Simulation summary

the bcc Mo(110) / W-terminated W5Si3-type W5Si3(110) junction (written bottom/top, 18:4 surface unit cells matched, mismatch strain up to 2.3%, each crystal twisted by 7° from the previous one (close-packed rows)) was studied in r2SCAN meta-GGA (remark: an idealized interface), where its bottom Mo net Bader charge per unit interface area equals 1.1 e/nm² and its net Bader charge per area of the upper W<sub>5</sub>Si<sub>3</sub> equals -1.1 e/nm².